wurtzite AlN, iridium-for-aluminum substitution (Ir(Al)), overall spin moment 1 μB when the defect charge is +1, 2 μB when it is 0 by DD-r²SCAN (remark: such barriers missed their lab check, and real ones can be far lower) => Marcus barrier for valence-band hole capture by the 0 charge state 1.28 eV
the reaction SiH2Cl2* → SiH2Cl* + Cl* on Co/Si-terminated CoSi(100) precovered with 13.7 Si per nm², 1.17 nm² cell by RPBE//rev-vdW-DF2 (remark: it binds differently on the clean surface) => transition-state energy relative to that on the clean surface, both referenced to the gas phase 1.31 eV
α-cristobalite SiO2(101) with a single-silanol density of 4.9 nm⁻², band of the Si-O stretch of OH bonded to Si (mixed with the bend of OH bonded to Si; motion of the slab's own bonds; the lower in wavenumber of 2 such; 3 modes per cell) at the reacting site before the step O-H* + Hf(MeCp)2Me(OMe) → O-Hf(MeCp)2Me* + MeOH, 1.6 nm² per periodic cell by DFT-PBEsol (remark: such values missed their lab check in r2SCAN+rVV10) => intensity-weighted ⟨ν̃_harm⟩ 894 cm^-1
wurtzite GaN (P63mc), B on Ga's site next to Li on Ga's site, net spin 1 μB at charge +1 and 0 μB at charge 0, in a metastable form at charge +1 by HISS + one-dimensional multiphonon theory with HSE06 coupling (remark: the same atoms are lower as another defect; such values missed their lab check badly, and real capture can be far faster) => σp (direct multiphonon, 300 K, q = 0) 2.1e-15 cm²
In-Ga-O in the amorphous phase (In:Ga at. ratio 1:5), O atom (bonded to 2 In and 1 Ga; 2.92 Å from the defect) at an O vacancy holding one H (charge +1; as H on metal; the missing O was bonded to 1 In and 2 Ga; nearest metals Ga at 1.7 Å, Ga at 1.8 Å, In at 2.6 Å, Ga at 3.3 Å and In at 3.7 Å) by DFT-r2SCAN (remark: not checked against measurements; a learned potential made the glass; without the cell's charged background, about 0.2 eV higher per unit of positive charge; with the core hole its sign may differ) => initial-state O 1s core-level shift (CLS) from the mean O binding energy in the defect-free film -0.44 eV, initial-state O 1s core-level shift (CLS) from the same atom's binding energy in the pristine structure 0.01 eV
hydroxylated h-La2O3(0001) slab carrying 10.0 OH groups per nm², band of the O-H stretch of weakly hydrogen-bonded OH bonded to three La (the lower in wavenumber of 2 such; one mode per cell) at the reacting site after the step O-HfCl3* + H2O → O-HfCl2(OH)* + HCl (earlier: HfCl4 binds at O-H and loses Cl as HCl), 1.2 nm² per periodic cell by r²SCAN+rVV10 (remark: such values missed their lab check in r2SCAN+rVV10; one of several forms of this termination; the product may have lower forms; rough for a hydrogen-bonded group) => anharmonic wavenumber estimated from a Morse potential 3453 cm^-1
ferroelectric orthorhombic HfO2, interstitial hydrogen neighboring a lanthanum-for-hafnium substitution (H(i)–La(Hf)), charge 0, C1 symmetry, local vibrational mode: the highest of 2, mainly a stretch of O-H by DFT-r2SCAN (remark: the neighbours' giving way would lower it by roughly 1%) => anharmonic fundamental wavenumber without mode coupling 3395 cm^-1, anharmonic first-overtone frequency 6595 cm^-1, anharmonic fundamental ν01 after H → D isotopic substitution 2506 cm^-1, anharmonic isotopic frequency ratio ν_H/νD 1.355, (ν_anh − ν_harm)/ν_harm -5.2 %
In-Zn-O in the amorphous phase (In:Zn at. ratio 1:1), In atom (bonded to 5 O at 2.05 to 2.58 Å), sample 7, generated by quenching, no defect introduced by r²SCAN with semicore states (remark: such values missed their lab check, which had only other elements; a learned potential made the glass) => ¹¹⁵In C_Q -172 MHz
surface reaction CH3OH_ads → CH3O_ads + H_ads on Ru(0001) with 2.0 × 10¹⁴ cm⁻² of preadsorbed CH2CHCHCH2, slab cell with a surface area of 1.02 nm² by RPBE//rev-vdW-DF2 (remark: not checked against measurements) => reaction energy for separately adsorbed reactants and products -0.51 eV
IrH(PF3)4* → IrH(PF3)3* + PF3* on CO-precovered Ir(111) (5.6 CO/nm²), slab cell with a surface area of 1.61 nm² by harmonic transition-state theory on optB88-vdW//rev-vdW-DF2 (remark: the same calculation in rev-vdW-DF2 missed its lab check on clean surfaces' barriers; an adsorbed state may be short-lived; no saddle was found on the path) => log10 of the rate constant of the forward reaction in s⁻¹ at 200 °C 3.4, log10 of the rate constant of the forward reaction in s⁻¹ at 300 °C 5.1, log10 of the rate constant of the forward reaction in s⁻¹ at 400 °C 6.3
amorphous In-Ga oxide (In:Ga = 2:1), In atom (bonded to 6 O; 3.26 Å from the defect) at an O vacancy with one H 4.1 Å away (charge -1; as H on metal; the missing O was bonded to 1 In and 2 Ga; the metals nearest to the vacant site are In at 1.6 Å, In at 1.6 Å, In at 2.9 Å, In at 3.2 Å and Ga at 3.5 Å) by LAK on r²SCAN geometries (remark: such values missed their lab check, which had only other elements; a learned potential made the glass; metals trap two of the electrons, and in HSE06 such forms are almost never as stable as charge +1) => ¹¹⁵In C_Q 242 MHz
cubic Sc2O3 (Ia-3), V(Sc)-mediated Ga(Sc) diffusion, path: the lowest for long-range travel, charge -3 by DFT-PBEsol (remark: not checked against measurements) => activation barrier for hopping 2.13 eV
clean Rh(111), C atom (in a molecule with no bond to the surface; bonded to 3 H and C; one of 3 alike) of intact adsorbed GaEt3, at a coverage of 1.01/nm² by PBEsol ΔSCF on r²SCAN+rVV10 geometries (remark: its lab check passed, but had no case like this; at best metastable, as a reacted form is lower; a charge-transfer final state, so the main line may lie higher) => C 1s binding energy (referenced to the Fermi level, calibrated to one measured line) 284.29 eV
Ag at the coincidence interface of Mo(110) with two sheets of graphene, one solute atom per 1.12 nm², matched at 16:22 surface cells, rotated by 6.2°, graphene strained by -0.1% and -2.6% by RPBE+D4 (remark: the same calculation in r2SCAN missed its lab check; an idealized interface, with no sites tried inside the graphene; its dispersion energy is unsure; its electronic state is unsure) => strengthening/embrittling energy per solute atom in the Rice-Wang model (solute on the cleaved graphene face, embrittling when negative) 2.05 eV
V_O near the orthorhombic HfO2(100)/amorphous SiO2 interface, 4.5 Å from interface 2 on the orthorhombic HfO2 side, site coordinated by 3 Hf by DFT-r2SCAN (remark: one site in one model; a metastable level in HSE06; the same calculation in HSE06 missed its lab check) => thermodynamic transition level (0/-1) with respect to the valence band maximum of orthorhombic HfO2 4.47 eV, thermodynamic transition level (-1/-2) with respect to the valence band maximum of orthorhombic HfO2 4.52 eV
amorphous HfO2 with one added Pd atom, Fermi level at the middle of the band gap by r²SCAN+rVV10 on r²SCAN geometries (remark: not checked against measurements; a learned potential made the glass) => most stable charge state 0.00 e
Zr–O bond cleavage in Zr(OH)3-OZr(OH)3 (a cluster model of ZrO2) by HF2⁻ in aqueous solution, 2 additional explicit water molecules, 1 M etchant, pathway in which the metal first binds the incoming group by r²SCAN-D4/SMD//B3LYP-D4 (remark: this method missed its lab check; the change with temperature is unreliable; the metal has fewer neighbors than in many solids, so may react far more easily than its film; the metal may hold too few waters; ωB97M-V's barriers on metals are below measured ones; forms with a further bridge, which can be much lower, were left out) => lg(k/s⁻¹) per bond from Eyring theory at 80 °C and c(etchant) = 1 mol/L 4.5
adsorbed Ni monomer at a type-B step (triangular microfacet) on Co(0001) by transition-state theory on r²SCAN+rVV10 with RPBE's prefactor (remark: this method missed its lab check on barriers; the prefactor is assumed, and may be tenfold off; only a scale, as the barrier is under 3 kT) => Γex per path for step descent at 25 °C 3.3e+11 s⁻¹, Γex per path for step descent at 100 °C 5e+11 s⁻¹, Γex per path for step descent at 250 °C 8e+11 s⁻¹, Γex per path for step descent at 400 °C 1e+12 s⁻¹
amorphous In-Ga-Zn-O (In:Ga:Zn = 1:4:1), O atom (bonded to 2 In and 1 Ga; to 2 In, 1 Ga and 1 Zn without the defect; 2.51 Å from the defect) at an O vacancy (charge +2; the missing O was bonded to 1 In and 3 Ga; nearest metals Ga at 2.1 Å, Ga at 2.2 Å, Ga at 2.3 Å, In at 2.5 Å and Ga at 3.1 Å) by HSE06 on r²SCAN geometries (remark: such values missed their lab check; a learned potential made the glass; includes a lasting rearrangement of the glass) => C_Q (e²qQ/h) of ¹⁷O 6.66 MHz
Nb2N (P-31m), Li on Nb's site, rich limits set by the pure elements or spontaneous vacancies, ignoring other compounds by DFT-r2SCAN (remark: not checked against measurements) => heat of solution of bulk lithium at the Nb-rich limit 1.18 eV, heat of solution of bulk lithium at the N-rich limit -0.39 eV
hexagonal TaN (P-62m), germanium diffusion via vacancies, substituting for Ta, as a complex with a vacant Ta site by RPBE on r²SCAN geometries (remark: not checked against measurements; may not be converged with the cell's size; a structure wasn't relaxed in its final electronic state) => solute–vacancy binding energy (positive = attractive) -0.29 eV
rhombohedral LaAlO3, interstitial hydrogen neighboring a magnesium-for-aluminum substitution (H(i)–Mg(Al)), most stable geometry for each charge state by DFT-HSE06 (remark: rough, as the host's stress is far from linear; not checked against measurements) => pressure coefficient of the energy separation from the VBM up to the (+1/0) level -7 meV/GPa, shift per unit pressure of the (+1/0) trap depth measured from the conduction band edge, EC − ET -2 meV/GPa
gas-phase reaction SiH2FI + HF → SiH2F2 + HI by PBE0-D3(BJ)//ωB97X-D3(BJ) => ΔH_rxn at 298 K -59.7 kJ mol⁻¹
P substituting for Ru at the RuAl(110)/Ti-terminated TiN(111) coincidence interface, A = 1.64 nm² per solute, coincidence lattice of 13:21 surface meshes, azimuthal rotation 11.3°, TiN strained by 1.7% and -1.2% by RPBE (remark: not checked against measurements; an idealized interface, with no sites tried inside the TiN; a lower, rearranged form isn't counted) => energy change on moving the solute from a substitutional site in bulk RuAl to the most stable segregation site -0.67 eV